Calculated properties

Calculations on Mn3Cu5 (space group P2/m) (cell parameters taken from Mn3Pd5) with PBEsol+DMFT yield a largest lasting magnetic moment of any d shell in the paramagnetic regime of 3.746 μ_B and a largest equal-time local magnetic moment of any d shell of 3.842 μ_B.
With hybrid DFT (HSE06), we obtain for BaYbFe4O7 (space group I-4) (remark: 4f levels left out) a calculated band gap of 0.94 eV.